At the Boltzmann equation in r²SCAN level, scheelite-type ScLiF₄ (temperature: 300) shows an isotropic average of the lattice thermal conductivity at 300 K at the r2SCAN level of 5.1 W/m-K, a lattice thermal conductivity along the least conductive direction at 300 K (BTE, r2SCAN) of 5.04 W/m-K, a ratio of maximum to minimum directional lattice thermal conductivity at 300 K from the Boltzmann transport equation with the r2SCAN functional of 1.04, a r2SCAN Boltzmann-equation mean phonon linewidth relative to frequency at 300 K of 3.35 % and a wave-like tunneling fraction of the lattice thermal conductivity at 300 K from the Boltzmann transport equation with r2SCAN of 16.87 %.
At the Boltzmann equation in r²SCAN level, NdYbHf2Si8C3N11 [P1] (temperature: 300) shows an isotropic average of the lattice thermal conductivity at 300 K at the r2SCAN level of 2.21 W/m-K, a lattice thermal conductivity along the least conductive direction at 300 K (BTE, r2SCAN) of 1.93 W/m-K, a ratio of maximum to minimum directional lattice thermal conductivity at 300 K from the Boltzmann transport equation with the r2SCAN functional of 1.22, a mean phonon Γ/ω (r2SCAN, 300 K) of 2.9 % and a wave-like tunneling fraction of the lattice thermal conductivity at 300 K from the Boltzmann transport equation with r2SCAN of 20.75 %.